Computed values

a single Ta adatom on Cu(110) under 1.5% of biaxial compression was studied in r²SCAN+rVV10, where its shortest distance to an Cu atom at the transition state of the lowest-barrier hop equals 2.44 Å, its adatom z coordinate at the saddle point of the easiest hop, with the clean surface's topmost atom at z = 0 equals 1.04 Å, its Bader charge at the transition state for the most favourable hop equals 0.80 e and its abs(μ<sub>spin</sub>) on the adatom (Hirshfeld, easiest-hop saddle) equals 0.65 μ_B.